Computed values

[DFT-PBE] CrTiN2 (P4/mmm), on the lattice of CrZrN2: density of states within about 0.2 eV of the Fermi level = 0.436 states/eV per atom, mean Fermi velocity = 4.560 10⁵ m/s, spin polarisation near the Fermi level = 5.31 %, shear modulus (Hill average) = 99.90 GPa, Young's modulus (Hill average) = 232.5 GPa, elastic constant C11 = 275.7 GPa
[DFT-PBEsol] Zn2SnGeO6 (R3), +0.8% biaxial strain in the (0001) plane: volume = 11 Å³/atom
[DFT-PBEsol] RbPb2I5 (I4/mcm), at 2 GPa: change in volume = -9.181 %
[HSE06@PBE] Sn3HfSe6S2, 2D form: calculated smallest direct gap = 0.956 eV
[DFT-PBEsol] ordered Ge0.5Sn0.5S0.5Se0.5 (R3m): volume = 23 Å³/atom
[DFT-PBEsol] Ge5OSe4 (I4/mmm): density = 5.759 g/cm³, mean distance to the nearest neighbour = 2.504 Å, lattice constant a = 3.861 Å, lattice constant c = 26.89 Å, mean distance from the Ge site to its first shell of neighbours = 2.662 Å
[MACE-MPA-0 (machine-learned potential)] ordered Cd0.25Zn0.75O (P3m1): formation energy = -1.4 eV/atom
[DFT-PBE] NiSBr, 2D form, constrained to the CrSBr lattice: work function = 5.3 eV
[DFT (LDA)] NbVCa2O6 (P4/mmm): magnetic moment = 0.1 μB/atom
[PBE+U] Ga3Eu14As9P3 (R3): formation energy = -1.0 eV/atom
[MACE-MPA-0 (machine-learned potential)] ordered Sn0.25Ge0.375Si0.375 (Cm), uniaxial strain ε = -2% along [100]: volume = 25 Å³/atom
[DFT-PBE] Na2HCl (P4/mbm): volume = 19 Å³/atom
[DFT-PBEsol] AlInO3 (P63/mmc), +0.75% (0001) biaxial strain: volume = 11 Å³/atom
[DFT (LDA)] VTiSr2O6 (P4/mmm): magnetic moment = 0.1 μB/atom
[rev-vdW-DF2] MoHfS2Te2 (P3m1): density = 7.053 g/cm³, mean distance to the nearest neighbour = 2.596 Å, lattice constant a = 3.492 Å, lattice constant c = 13.24 Å, mean distance from the Hf site to its 6 nearest neighbours = 2.699 Å
[PET-MAD-S 1.6 (machine-learned potential)] SnHfZnMgO6 (R3), uniaxial [0001] strain of +2.4%, laterally clamped: energy relative to the unstrained cell = 5.067 meV/atom, uniaxial stress, positive in tension = 5.824 GPa